Computed values

[PBE] MgB2C2 (Pbcn): bulk modulus K = 156 GPa
[r2SCAN+rVV10] PdPtCuZn (I4/mmm): bulk modulus K = 197 GPa
[r²SCAN] tetragonal EuPtCd2Ge (I4mm, No. 107): bulk modulus K = 74 GPa
[r²SCAN] cubic CsTaF6 (Fm-3m, No. 225): bulk modulus K = 11 GPa
[r2SCAN+rVV10] rhombohedral Zn(ClO4)2 (R-3, No. 148): bulk modulus K = 24 GPa
[r2SCAN+rVV10] orthorhombic KF3 (Pnma, No. 62): bulk modulus K = 28 GPa
[r²SCAN] CsFeO2 (Fd-3m): bulk modulus K = 82 GPa
[r2SCAN+rVV10] orthorhombic BaZrSe3 (Pnma, No. 62): bulk modulus K = 65 GPa
[r²SCAN] hexagonal LiScTl (P63/mmc, No. 194): bulk modulus K = 53 GPa
[r²SCAN] orthorhombic Ti3Sn: bulk modulus K = 125 GPa
[r2SCAN+U] MnRhIr2O5F3 (Pmn21): bulk modulus K = 173 GPa
[r²SCAN] orthorhombic NbVSi (Pnma, No. 62): bulk modulus K = 207 GPa
[r²SCAN] Ti2Cd4O (P-3m1): bulk modulus K = 69 GPa
[r²SCAN] trigonal TiVBe4 (P-3m1, No. 164): bulk modulus K = 136 GPa
[PBE] hexagonal VS (P-6m2, No. 187): bulk modulus K = 168 GPa
[r²SCAN] Y3Sc2Al5B20 (C2/m): bulk modulus K = 186 GPa
[r²SCAN] monoclinic ScNi2CuAu2 (Cm, No. 8): bulk modulus K = 158 GPa
[r2SCAN+rVV10] triclinic Tl3GeTe3 (P-1, No. 2), spin-restricted: bulk modulus K = 20 GPa
[r2SCAN+rVV10] orthorhombic Li2TeO4 (Cmmm, No. 65): bulk modulus K = 66 GPa
[r2SCAN+rVV10] tetragonal Ag2HgSnS4 (P-42c, No. 112): bulk modulus K = 60 GPa
[r²SCAN] tetragonal Sr4Bi2O (I4/mmm, No. 139): bulk modulus K = 42 GPa
[r²SCAN] hexagonal BaSn5 (P6/mmm, No. 191): bulk modulus K = 39 GPa
[r²SCAN] tetragonal Mo2N (I41/amd, No. 141): bulk modulus K = 320 GPa [experiment: Mo2N (phase not stated): bulk modulus = 301 GPa]
[r2SCAN+rVV10] orthorhombic RbNaSe3 (Cmc21, No. 36), spin-restricted: bulk modulus K = 21 GPa